First-principles data

At the r²SCAN+rVV10 level, the reaction P-O + CH3OH → P-OCH3 + H-O of one molecule with one P-O bond in P-doped silica glass (PSG, atomic P/Si = 1/8, Si32P4O74 supercell) (product structure for a typical bond of length 1.56 Å, where the P under attack has 4 O neighbors and the departing O has 1 P and 1 Si, at 144° to the bond) (remark: the glass is a bond-switching model) shows a P–O distance (attacked atom to leaving atom) of 3.12 Å, an interatomic distance from the attacked P center to the O of the reacting molecule of 1.56 Å, a separation of the migrating hydrogen from the molecule-derived oxygen of 3.84 Å and a distance d(O–H) between the leaving and transferred atoms of 0.99 Å.
At the HSE06 level, the H-Ti pair (H_i–Ti_Hf) in hafnon (HfSiO4) (charge 0, spin 1/2, about C1 symmetry, nucleus: O with 1 Si at 1.61 Å, 1 Ti at 2.09 Å and 1 Hf at 2.21 Å, 2.09 Å from the atom with the most spin) shows an a_iso(¹⁷O) of 4.76 MHz, a ¹⁷O anisotropic hfi parameter (A∥ − a)/2 of -2.27 MHz, an eQV_zz/h at the ¹⁷O nucleus of 3.04 MHz, an asymmetry parameter of the electric-field-gradient (EFG) tensor of 0.88, a net spin within the atom's Voronoi cell of 0.021 electrons and an integrated s spin density inside the atomic PAW sphere of -0.001 electrons.